Calculations on the Cl-terminated Ge dangling bond (Ge2O≡Ge-Cl) near the HfO2/Ge(001) interface (0.3 Å into the Ge from interface 2, the lower (001) face of Ge against HfO2) with HSE (remark: one site in one model; shallow levels aren't counted; a lower structure may be missing) yield a stable charge across the gap of Ge of 0.00 e.

With ωB97M-V/SMD//B3LYP-D4, we obtain for the third intermediate in the aqueous cleavage of the Si-O bond of SiF3-OSiH3 (a cluster model of SiO2) by water (helped by H2SO4) (3 further explicit waters, etchant at 1 mol/L, its parts already together, associative path; at this point: adduct) a Si-O Wiberg bond order (bond to the leaving group) of 0.40, an intrinsic atomic orbital charge on the central Si of 2.03 e and an intrinsic atomic orbital charge on the leaving O of -0.84 e.

With HSE06 on r2SCAN geometries, we obtain for an In atom (bonded to 5 O at 2.05 to 2.29 Å) in low-density amorphous InGaZnO4 (5.24 g/cm³) (defect-free, quenched sample 2) (remark: such values missed their lab check, which had only other elements; a learned potential made the glass) a quadrupole coupling C_Q of ¹¹⁵In of -201 MHz.

With r2SCAN+rVV10, we obtain for the added Al atom (originally bonded to 5 F) on α-AlF3(01-12) with one added AlF3 unit (1.92 nm² cell) a Bader charge of the Al atom of 2.64 e and a length of the Al atom's shortest bond to the surface of 1.83 Å.

With harmonic transition-state theory on r2SCAN+rVV10//rev-vdW-DF2, we obtain for AlFI* → AlF* + I* on Al/Ir-terminated IrAl(110) (remark: the same calculation in rev-vdW-DF2 missed its lab check on barriers; DFT didn't follow the whole path) a log10 of the forward rate constant in s⁻¹ (200 °C) of 11.2, a log10 of the forward rate constant in s⁻¹ (300 °C) of 11.4, a log10 of the forward rate constant in s⁻¹ (400 °C) of 11.5 and a log10 of the backward rate constant in s⁻¹ (300 °C, per site at unit coverages) of 6.4.

With r²SCAN, we obtain for S in bcc Mo at the Σ = 3 symmetric tilt boundary, GB plane (112), rotation axis [1-10] (one solute atom per 0.73 nm²) (remark: only its sign was checked against measurements) a Rice-Wang change in the work of separation per solute atom (negative if embrittling) (solute left where the cleavage finds it) of -3.16 eV and a change in the work of separation per area (solute left where the cleavage finds it) of -0.69 J/m².

With HSE, we obtain for a vacancy of Ga next to interstitial H in zinc-blende GaAs [F-43m] (charge -1, spin 1/2, about Cs symmetry, nucleus: As with 4 Ga at 2.45 to 2.49 Å, 4.16 Å from the atom with the most spin, mean of 2 alike) (remark: probably depends on the cell's size; the isotropic part lacks core polarization; in a test radical the isotropic part was over 25% off the all-electron value) a principal ⁷⁵As hyperfine value (smallest in size) of -0.28 MHz, a principal ⁷⁵As hyperfine value (middle in size) of -1.15 MHz and a principal ⁷⁵As hyperfine value (largest in size) of 49.2 MHz.

With r2SCAN+rVV10, we obtain for an isolated Ru adatom on Ta(110) with 25% Ag in the top layer (remark: not checked against measurements; the added element's arrangement is assumed) a hopping diffusion barrier in the easiest direction of 1.517 eV and a barrier for exchange with a surface atom of 1.569 eV.

Calculations on a surface Al atom (bonded to 6 Ru and 3 Al, and to F and C of the adsorbate; 0.1 Å above the adsorbate-free surface's top heavy atom) beside reacted CF (split into C (on Al and Ru) and F (on Al and Ru)) on bare RuAl(110) (coverage 1.00 per nm²) with r2SCAN+rVV10 (remark: other products may be lower) yield a shortest bond length Al-Ru of 2.54 Å, a longest bond length Al-Ru of 2.70 Å, a shortest bond length Al-Al of 2.96 Å, a longest bond length Al-Al of 2.97 Å, a bond length Al-F (to the adsorbate) of 1.76 Å and a bond length Al-C (to the adsorbate) of 2.36 Å.

With transition-state theory on rev-vdW-DF2//r2SCAN+rVV10, we obtain for the reaction N-H* + HfCp2Me2 → N-Hf(C5H5)2Me* + CH4 (HfCp2Me2 = bis(cyclopentadienyl)dimethylhafnium) at a full inhibitor layer of acetylacetone (enol) (bound by Hacac + NH2* → C5H7O2* + NH3; 3.4 per nm²), less one molecule per cell, on a-Si3N4 with an areal density of 4.3 per nm² for NH2 and 4.3 per nm² for NH (1.16 nm² cell, gas at 10 Pa) (remark: not checked against measurements; its edge-sharing tetrahedra may be unusually reactive; one patch of a glass that a learned potential made; the slab has a lower form; with estimated vibrations) a log10 of the net rate per site in s⁻¹, ignoring competing reactions (150 °C) of -28.4, a log10 of the net rate per site in s⁻¹, ignoring competing reactions (250 °C) of -23.6 and a log10 of the net rate per site in s⁻¹, ignoring competing reactions (350 °C) of -20.2.

Calculations on 2H-WSe2:Ta (P63/mmc, [Ta] = 6.7×10²⁰ cm⁻³, 4.17% of W sites) (bulk layered crystal, periodic array of neutral dopants, at the undoped r2SCAN+rVV10 lattice, no spin-orbit coupling) with r2SCAN on r2SCAN+rVV10 geometries (remark: the same calculation in HSE06 missed its lab check) yield a calculated change in the band gap (undoped host with as many holes in jellium) of 0.008 eV.

Calculations on one triplet O2 molecule in FSG (SiOF) with 7 at.% F (modeled as Si36F8O68) (at one cell's bottleneck, in a ring of 9 Si and 9 O atoms, centred 1.72 Å from the nearest atom of the undisturbed glass, closest contact O to F 2.45 Å) with r2SCAN on r2SCAN+rVV10 geometries (remark: not checked against measurements; the glass is a bond-switching model; the search can miss sites where the gas takes an electron or reacts) yield a barrier to permeation (highest point of the easiest path through the glass, relative to the free gas) of 0.92 eV and a barrier to diffusion (highest point of the easiest path through the glass, relative to the lowest site) of 1.02 eV.

Calculations on a C atom (bonded to O and 2 C; one of 6 alike) of gaseous tris(acetylacetonato)iridium (Ir(acac)3) (isolated molecule) with r2SCAN on r2SCAN+rVV10 geometries yield a Bader charge of C (ground state) of 0.73 e and a Bader charge of C (with the core hole, counting its charge) of -0.40 e.

With GGA-PBEsol, we obtain for a missing aluminum atom on the D022 Al3Hf(101) surface terminated by aluminum (ideal cut, lowest-energy termination) (remark: the same calculation in r2SCAN missed its lab check on pure metals' adatoms) a migration barrier (along [010]) of 0.51 eV, an activation energy of diffusion, formation plus migration (along [010], stoichiometric crystal at 300 °C) of 0.76 eV, a migration barrier (across [010]) of 0.73 eV and an activation energy of diffusion, formation plus migration (across [010], stoichiometric crystal at 300 °C) of 0.98 eV.

With rev-vdW-DF2, we obtain for Ti(NH)F4* → Ti(HF)NF3* on N/Ti-terminated TiN(100) (remark: this method missed its lab check) an activation barrier from the adsorbed reactant of 1.85 eV.

With B3LYP-D4/C-PCM, we obtain for the SiO2 cluster model Si(OH)3-OSi(OH)F2 in the intermediate state of its Si–O bond-breaking reaction with F⁻ in water (3 further explicit waters, etchant at 1 mol/L, associative path; at this point: adduct) a Si-O distance (bond to the leaving group) of 1.736 Å, a Si-F distance (new bond) of 1.755 Å and an angle between the new bond and the bond to the leaving group of 178 degrees.

With ωB97M-V//ωB97X-D3(BJ), we obtain for the gas-phase ion-pair formation e⁻ + Hf(CF3)(OMe)3 → Hf(OMe)3⁺ + CF3⁻ + e⁻ (remark: not checked against measurements) a thermochemical threshold energy at 0 K of 7.73 eV.

Calculations on arsenic replacing oxygen (As_O) in monoclinic HfO2 [P2_1/c] (in its lowest form at each charge) with HSE (remark: not checked against measurements) yield a relaxation volume (charge +1, Fermi level at the valence band top) of 9.0 Å³, a relaxation volume (charge +1, Fermi level at the conduction band bottom) of 9.1 Å³, a slope of the formation energy with tensile biaxial strain in the (001) plane (charge +1, Fermi level at the valence band top) of -302 meV/% and a slope of the formation energy with tensile strain under uniaxial stress along [100] (charge +1, Fermi level at the valence band top) of -61 meV/%.

Calculations on the EtCp-covered Ru(0001) surface (1.9 ligands/nm²) with one N adatom added (1.59 nm² cell) with rev-vdW-DF2 (remark: this method missed its lab check on clean surfaces; the clean surface's cell may differ in width) yield a change in adsorption energy from the clean surface (positive if weaker) of 0.08 eV.

With ωB97M-V//ωB97X-D3(BJ), we obtain for the product complex of the gas-phase abstraction MoOCl4 + CH3 → MoOCl3 + CH3Cl (doublet) (remark: not checked against measurements) an enthalpy at 298 K relative to the separated reactants of -223.2 kJ/mol.

Calculations on the reaction H2O* + Cl* → HCl* + OH* on Si-terminated CoSi2(111) with harmonic transition-state theory on r2SCAN+rVV10//rev-vdW-DF2 (remark: the same calculation in rev-vdW-DF2 missed its lab check on barriers; a lower minimum lies just before the saddle; no saddle was found on the path) yield a log10 of the forward rate constant in s⁻¹ (200 °C, per site at unit coverages) of 9.9, a log10 of the forward rate constant in s⁻¹ (300 °C, per site at unit coverages) of 10.8 and a log10 of the forward rate constant in s⁻¹ (400 °C, per site at unit coverages) of 11.4.

Calculations on AlF2* → AlF* + F* on Al/Co-terminated CoAl(110) with harmonic transition-state theory on rev-vdW-DF2 (remark: this method missed its lab check on barriers) yield a log10 of the forward rate constant in s⁻¹ (200 °C) of 5.9, a log10 of the forward rate constant in s⁻¹ (300 °C) of 7.1, a log10 of the forward rate constant in s⁻¹ (400 °C) of 8.0 and a log10 of the backward rate constant in s⁻¹ (300 °C, per site at unit coverages) of 11.7.

With r²SCAN, we obtain for H at an interstitial site in amorphous In-Zn oxide (In:Zn = 2:1 at. ratio) (charge +1, as a hydroxyl whose O is bonded to Zn at 2.11 Å, In at 2.35 Å, In at 2.44 Å, with the next O 2.59 Å from H) (remark: a learned potential made the glass; this method's wavenumbers just missed their lab check) a harmonic O-H stretch wavenumber of 3665 cm-1, a O-H bond length of 0.972 Å and a Bader charge of H of 0.57 e.

With LC-ωPBE-D3(BJ)/SMD//B3LYP-D4, we obtain for the rupture of the Si–N bond of Si(NH2)2F-NHSiH3 (a molecular model of silicon nitride) by the HF2⁻ anion together with the NH4⁺ cation in water (3 further explicit waters, etchant at 1 mol/L, its parts already together, associative path) (remark: this method missed its lab check; probably overstates the barrier, as another protonated group would leave first; another path, with a much lower barrier, may be taken instead; ωB97M-V's Si-N barriers are far below those from measured etch rates) a Gibbs energy barrier at 25 °C (largest rise from the reactants or any minimum reached first) of 61.5 kJ/mol and a log10 of the Eyring rate per bond in s⁻¹ (25 °C, 1 mol/L of preassociated etchant) of 2.0.